{"compound": "InP", "system": "Fe(i) center", "method": "HSE06", "remark": "a lower state may be missing; this method missed its lab check on levels", "emission FWHM at 300 K for electron capture in charge state +2 [eV]": 0.24}
{"compound": "ferroelectric LiO3Ta", "system": "Hf(Li) center", "method": "DD-RSH-CAM", "PL FWHM (300 K, hole capture, initial charge +2) [eV]": 0.75}
{"compound": "diamond (C)", "system": "Ga(C) center", "method": "DD-RSH-CAM", "remark": "this method missed its lab check on levels", "emission FWHM at 300 K for electron capture in charge state 0 [eV]": 0.40}
{"compound": "AsGa", "system": "Pd(Ga) center", "method": "DD-RSH-CAM", "remark": "a charge may not be stable; a lower state may be missing", "emission FWHM at 300 K for electron capture in charge state 0 [eV]": 0.25}
{"compound": "rhombohedral BaO3Ti", "space_group": "R3m", "system": "C(Ba) center", "method": "DD-RSH-CAM", "remark": "not converged with the cell's size", "PL FWHM (300 K, hole capture, initial charge +1) [eV]": 0.77}
{"compound": "ordered Ga0.125Al0.875N", "space_group": "Cm", "system": "Cl(N) center, ordered alloy, 4b site with 3 Al and 1 Ga nearest neighbors at an average distance of 1.90 Å", "method": "DD-RSH-CAM", "PL FWHM (300 K, hole capture, initial charge +1) [eV]": 0.75}
{"compound": "Ge", "system": "Te(Ge) center", "method": "DD-RSH-CAM", "remark": "an unsure finite-size correction; a charge may not be stable; this method missed its lab check on levels", "PL FWHM (300 K, hole capture, initial charge +1) [eV]": 0.20}
{"compound": "t-O2Zr", "system": "Ag(Zr) center", "method": "DD-RSH-CAM", "emission FWHM at 300 K for electron capture in charge state -2 [eV]": 0.76}
{"compound": "B-Ta2O5", "space_group": "C2/c", "system": "interstitial B", "method": "HSE06", "remark": "a lower state may be missing; this method missed its lab check on levels", "PL FWHM (300 K, hole capture, initial charge +2) [eV]": 0.68}
{"compound": "CN4Si2", "space_group": "Aea2", "system": "B(N) center, lattice site of multiplicity 8 and Wyckoff letter b, bonded to 1 C, bond lengths averaging 1.21 Å", "method": "DD-RSH-CAM", "PL FWHM (300 K, hole capture, initial charge 0) [eV]": 1.03}
{"compound": "GaInO4Zn", "space_group": "R3m", "system": "Bi(Ga) center", "method": "DD-RSH-CAM", "PL FWHM (300 K, hole capture, initial charge +1) [eV]": 0.71}
{"compound": "AlN", "system": "Pt(Al) center", "method": "HSE06", "PL FWHM (300 K, hole capture, initial charge -1) [eV]": 0.53}
{"compound": "B4C", "space_group": "Cm", "system": "P(i) center", "method": "HSE06", "remark": "a lower state may be missing; this method missed its lab check on levels", "PL FWHM (300 K, hole capture, initial charge -1) [eV]": 0.36}
{"compound": "In3AlAs4", "space_group": "P-43m", "system": "Sn on As's site, an ordered alloy", "method": "DD-RSH-CAM", "remark": "this method missed its lab check on levels", "emission FWHM at 300 K for electron capture in charge state 0 [eV]": 0.24}
{"compound": "fluorite CeO2", "system": "Mo(i) center", "method": "HSE06", "remark": "a lower state may be missing; a charge may not be stable; this method missed its lab check on levels", "PL FWHM (300 K, hole capture, initial charge +3) [eV]": 0.49}
{"compound": "2H-S2W", "system": "N(i) center", "method": "HSE06", "remark": "a lower state may be missing; this method missed its lab check on levels", "emission FWHM at 300 K for electron capture in charge state 0 [eV]": 0.22}
{"compound": "ferroelectric orthorhombic HfO2", "system": "K(i) center", "method": "DD-RSH-CAM", "remark": "the carriers may be the host's own; a lower state may be missing; this method missed its lab check on levels", "PL FWHM (300 K, hole capture, initial charge 0) [eV]": 0.74}
{"compound": "Al7BN8", "space_group": "Cm", "system": "Zr(Al) center, ordered-alloy cell, site 4b, N coordination number 4, mean interatomic distance to these N atoms 1.90 Å", "method": "DD-RSH-CAM", "remark": "this method missed its lab check on levels", "PL FWHM (300 K, hole capture, initial charge 0) [eV]": 0.71}
{"compound": "beta-CSi", "system": "Cr(i) center", "method": "DD-RSH-CAM", "remark": "a lower state may be missing; this method missed its lab check on levels", "emission FWHM at 300 K for electron capture in charge state +2 [eV]": 0.43}
{"compound": "rutile GeO2", "system": "P(O) center", "method": "DD-RSH-CAM", "remark": "this method missed its lab check on levels", "PL FWHM (300 K, hole capture, initial charge -1) [eV]": 0.67}
{"compound": "alpha-N4Si3", "system": "Ba(Si) center, 6c site, 4-fold coordinated by nitrogen, average site–N distance 1.74 Å", "method": "DD-RSH-CAM", "remark": "a charge may not be stable", "emission FWHM at 300 K for electron capture in charge state -1 [eV]": 0.72}
{"compound": "cubic Y2O3", "space_group": "Ia-3", "system": "Ag on Y's site, on the 8a site with 6 O neighbours at a mean 2.28 Å", "method": "HSE06", "emission FWHM at 300 K for electron capture in charge state -1 [eV]": 0.70}
{"compound": "zinc-blende Ge0.5Si0.5", "space_group": "F-43m", "system": "N(i) center", "method": "DD-RSH-CAM", "remark": "a lower state may be missing; this method missed its lab check on levels", "PL FWHM (300 K, hole capture, initial charge -1) [eV]": 0.29}
{"compound": "Si2ON2", "space_group": "Cmc21", "system": "In on Si's site", "method": "DD-RSH-CAM", "remark": "a lower state may be missing; this method missed its lab check on levels", "emission FWHM at 300 K for electron capture in charge state 0 [eV]": 0.82}
{"compound": "MgO", "space_group": "Fm-3m", "system": "Ce on Mg's site", "method": "DD-RSH-CAM", "remark": "not checked against measurements", "PL FWHM (300 K, hole capture, initial charge +1) [eV]": 0.82}
{"compound": "2H-MoTe2", "system": "In(Mo) center", "method": "HSE06", "remark": "not checked against measurements", "emission FWHM at 300 K for electron capture in charge state 0 [eV]": 0.17}
{"compound": "ordered In0.125Al0.875N", "space_group": "Cm", "system": "Gd(In) center, ordered alloy", "method": "HSE06", "emission FWHM at 300 K for electron capture in charge state +1 [eV]": 0.57}
{"compound": "wurtzite ZnO", "space_group": "P63mc", "system": "Ag on Zn's site", "method": "DD-RSH-CAM", "remark": "this method missed its lab check on levels", "emission FWHM at 300 K for electron capture in charge state 0 [eV]": 0.61}
{"compound": "zinc-blende BN", "system": "P(N) center", "method": "DD-RSH-CAM", "emission FWHM at 300 K for electron capture in charge state +1 [eV]": 0.72}
{"compound": "2H-Se2W", "system": "Co(i) center", "method": "HSE06", "remark": "a lower state may be missing; this method missed its lab check on levels", "PL FWHM (300 K, hole capture, initial charge 0) [eV]": 0.23}
{"compound": "ZrSiO4", "space_group": "I41/amd", "system": "interstitial Na", "method": "HSE06", "remark": "a lower state may be missing; the carriers may be the host's own; this method missed its lab check on levels", "PL FWHM (300 K, hole capture, initial charge 0) [eV]": 0.58}
{"compound": "GaN", "system": "Ni(Ga) center", "method": "HSE06", "remark": "this method missed its lab check on levels", "PL FWHM (300 K, hole capture, initial charge -1) [eV]": 0.48}